DFT results

1. MgZnO2 in R-3m, Cl substituting for O, 1 in 14: PBEsol calculated widest gap in the density of states around EF 2.298 eV, calculated gap between the highest occupied and lowest unoccupied levels 0.000 eV; vs experiment: Mg0.5Zn0.5O (alloy): band gap = 4.5 eV (film, metastable solid solution)
2. InGa3Se2S2 in P3m1: PBE+D3(BJ) calculated widest gap in the density of states around EF 0.932 eV, calculated gap between the highest occupied and lowest unoccupied levels 0.932 eV
3. TeSe5 in P1, P-on-Se substitution (P(Se)) (site 3 of 5), 1 in 25: PBEsol calculated widest gap in the density of states around EF 0.352 eV, calculated gap between the highest occupied and lowest unoccupied levels 0.000 eV
4. Sn2GeSe6, 2D sheet: HSEsol calculated widest gap in the density of states around EF 1.064 eV, calculated gap between the highest occupied and lowest unoccupied levels 1.064 eV
5. Cd3S2Se in C2: HSE06@PBE calculated widest gap in the density of states around EF 1.033 eV, calculated gap between the highest occupied and lowest unoccupied levels 1.033 eV
6. Cd3ZnSe4 in P3m1, Al-on-Cd substitution (Al(Cd)) (site 1 of 3), 16.7% Al: r²SCAN calculated widest gap in the density of states around EF 0.495 eV, calculated gap between the highest occupied and lowest unoccupied levels 0.000 eV
7. Cu3In2AlO6 in C2/m, Pb substituting for In, 1 in 6: PBEsol calculated widest gap in the density of states around EF 1.189 eV, calculated gap between the highest occupied and lowest unoccupied levels 0.000 eV
8. Si2CN4 in Aea2, neutral H interstitial (H(i)), 28-atom cell: PBE calculated widest gap in the density of states around EF 2.456 eV, calculated gap between the highest occupied and lowest unoccupied levels 0.640 eV